DFT results

Compound	Symmetry	Case	Functional	Remark	Result
UCuGe	P-6m2	(11-20) surface, 4.1 Å film	DFT (PBEsol)	-	density of electronic states g(E) within roughly 0.2 eV on either side of the Fermi level 2.511 states/eV per atom; spin polarization near EF 60.47 %; largest atomic spin magnetic moment 1.915 μB
tetragonal V-Al compound V4Al3	No. 139	(100) surface, 6.2-Å-thick slab	HSE06 hybrid DFT	-	density of electronic states g(E) within roughly 0.2 eV on either side of the Fermi level 0.463 states/eV per atom
Pt4Si	P4/nmm	(100) surface, 5.9 Å film	r2SCAN meta-GGA	doubtful	density of electronic states g(E) within roughly 0.2 eV on either side of the Fermi level 0.859 states/eV per atom
monoclinic rubidium oxide RbO2	No. 15	(010) surface, 6.8-Å-thick slab	DFT-LDA	-	density of electronic states g(E) within roughly 0.2 eV on either side of the Fermi level 1.403 states/eV per atom
rhombohedral scandium indium telluride ScInTe2	No. 166	(11-20) surface, 10.4-Å-thick slab	DFT (PBEsol)	-	density of electronic states g(E) within roughly 0.2 eV on either side of the Fermi level 0.269 states/eV per atom
tetragonal V-Ag-Al compound VAgAl2	No. 123	-	r2SCAN meta-GGA	-	density of electronic states g(E) within roughly 0.2 eV on either side of the Fermi level 0.356 states/eV per atom; avg. Fermi velocity vF 4.352 10⁵ m/s
calcium iron carbide CaFeC	-	film, in (100) orientation,, thickness ≈ 12 Å, indices referred to the ordered cell, Cd substituted for the outermost Ca	r2SCAN meta-GGA	-	density of electronic states g(E) within roughly 0.2 eV on either side of the Fermi level 0.477 states/eV per atom
tetragonal Nb-In compound Nb3In	No. 123	(110) surface, 12.0-Å-thick slab	optB86b-vdW	-	density of electronic states g(E) within roughly 0.2 eV on either side of the Fermi level 0.899 states/eV per atom